When Si6Sn3Ge2C (space group P3, no. 143) is calculated with PBE (remark: doubtful: it includes the strain energy of another functional's geometry), the excess enthalpy over a mechanical mixture of P31m Si2SnGe and P31m Si2SnC is 31.10 meV per atom.